- am-InGaZnO₄, O atom (neighbours Ga at 1.86 Å (which has 4 O), In at 2.22 Å (4 O), In at 2.25 Å (6 O); 2.78 Å from the defect) at an O vacancy (charge +1; the missing O was bonded to 2 In and 2 Zn; nearest metals In at 2.1 Å, Zn at 2.4 Å, In at 2.4 Å, Zn at 2.8 Å and Zn at 3.8 Å): HSE06 on r2SCAN geometries (remark: a learned potential made the glass; it may ionize in a larger cell; this form is never the stable one in HSE06) net s spin on the atom (in its PAW sphere) 0.016 electrons, net p spin on the atom (in its PAW sphere) 0.041 electrons